Simulation summary

r2SCAN+rVV10 predicts that a (114)-oriented MgSb2 surface (Immm) has a surface energy of 0.51 J/m². r2SCAN predicts that Y3SiC (Pm-3m) has a net moment of 0.00 μB per atom. r2SCAN predicts that Ti4TaN4 (I4/m) has an energy of formation of -1.70 eV per atom. an independent-particle absorption spectrum (r2SCAN+rVV10, shifted to HSE06's gap) gives MgNb2O4 (Pmma) a calculated height of the onset of absorption above the band gap of 0.14 eV, a birefringence at 589 nm of 1.642 and a refractive index at 589 nm of 3.25.